DFT results

[r2SCAN] amorphous InGaZnO4 with one O atom replaced by F, charge +1, as a fluoride ion, with F bonded to Ga at 2.02 Å, Zn at 2.27 Å, In at 2.34 Å (remark: a learned potential made the glass): highest harmonic LVM wavenumber of the defect in a rigid host = 305 cm-1, net Bader charge of that fluorine atom = -0.80 e